KSrY(BO3)2 in P21/m; r2SCAN; formation energy per atom -3.05 eV per atom
YAuSnS3 in Pnma; r2SCAN; effective mass of electrons 0.48 mₑ
C12H8N2O4S3 in P-1, #2; r2SCAN+rVV10; average partial charge on carbon by Bader partitioning 0.02 e; average partial charge on hydrogen by Bader partitioning 0.10 e; average partial charge on oxygen by Bader partitioning -0.50 e; average partial charge on nitrogen by Bader partitioning 0.32 e; average partial charge on sulfur by Bader partitioning 0.11 e
Ti2Mn3Ge in P63/mmc, #194; r2SCAN; nearest-neighbour spacing d(Mn–Mn) 2.37 Å; shortest Mn–Ge distance 2.51 Å; shortest Ti–Ge distance 2.89 Å
BaCa6Mg6 in Immm, #71; r2SCAN; real part of the dielectric constant at a wavelength of 633 nm -9.1; imaginary relative permittivity (2nk) at 633 nm 4.9
Bi2PtO4 in P4/ncc, #130; r2SCAN; interband imaginary permittivity ε″ at 0.5 eV 1.9; interband imaginary permittivity ε″ at 0.75 eV 2.8; interband imaginary permittivity ε″ at 1 eV 3.3; interband imaginary permittivity ε″ at 1.25 eV 1.5; interband imaginary permittivity ε″ at 1.5 eV 1.2; interband imaginary permittivity ε″ at 2 eV 1.1
L12 Fe3Ga; r2SCAN; L* 85; a* 2; yellowness (b*) 8; chroma (C*_ab) 8
BaLa3In2 in Pm; r2SCAN; formation energy per atom -0.45 eV per atom
Rb3Cu2PdBr9 in P-3m1, #164; r2SCAN+rVV10; cell volume per atom 27.0 Å³ per atom
Ba8SbP4 in C2/m, #12; r2SCAN+rVV10; relative change in magnetic moment per unit volumetric strain, (dM/M)/(dV/V) -0.65; bulk modulus 17.5 GPa
HfPdPt in I4mm; r2SCAN; R(450 nm) 38 %; R(550 nm) 38 %; R(633 nm) 41 %; R(650 nm) 43 %
LaMg2Ni2 in C2/m; r2SCAN; interband imaginary permittivity ε″ at 3 eV 12; interband imaginary permittivity ε″ at 5 eV 4.5